Task: estimate the PET-OMat-S (machine-learned potential) result for the Y-Pd-Ag compound Y2PdAg [Amm2].
Answer: lowest optical phonon frequency at Γ (imaginary shown as negative) 86.69 1/cm

Task: estimate the r2SCAN meta-GGA result for Nb2CuC (niobium copper carbide) [R-3m] (fixed Nb2AuC cell).
Answer: lowest optical phonon frequency at Γ (imaginary shown as negative) 84.52 1/cm